We ran GW (G0W0 from PBEsol) on FeMn$_{3}$ (Pm$\bar{3}$m) and found that its density of electronic states g(E) within roughly 0.4 eV on either side of the Fermi level is 1.497 states/eV per atom. When tin (Cmcm) is calculated with PBEsol, the density of electronic states g(E) within roughly 0.4 eV on either side of the Fermi level is 0.090 states/eV per atom. We ran HSE06 on V$_{5}$ZrN$_{6}$ (P$\bar{3}$m1) (in the ZrTi$_{5}$N$_{6}$ lattice) and found that its density of electronic states g(E) within roughly 0.4 eV on either side of the Fermi level is 0.605 states/eV per atom. We ran PBEsol on hexagonal Pd2Ge (P-62m) and found that its density of electronic states g(E) within roughly 0.4 eV on either side of the Fermi level is 0.238 states/eV per atom and its maximum zone-centre phonon frequency ω$_{max}$ of the modelled cell is 239.6 cm⁻¹.